* amorphous InGaZnO4 cooled from the melt at 3 K/ps, H atom (neighbours Zn at 1.64 Å (which has 3 O), In at 2.06 Å (4 O); nearest O at 2.71 and 2.75 Å) at an O vacancy holding one H (charge +1; as H on metal; the missing O was bonded to 1 In, 1 Ga and 2 Zn; nearest metals Zn at 1.8 Å, In at 2.2 Å, Zn at 2.3 Å, Zn at 3.0 Å and Ga at 3.1 Å): LAK on r²SCAN geometries (remark: such values missed their lab check, which had only other elements; a learned potential made the glass) C_Q (e²qQ/h) of ²H 0.052 MHz, electric field gradient asymmetry parameter 0.53